Calculated properties

HgTe (P-3m1, no. 164), (01-13) surface | r²SCAN+rVV10 (remark: perhaps lowered by a distortion) | surface energy per unit area: 0.2 J/m2